First-principles data

Compound; Space group; Method; Mean distance from Sn to its nearest neighbour [Å]
Na6Sn2Zn; C2/m; DFT-PBE; 2.607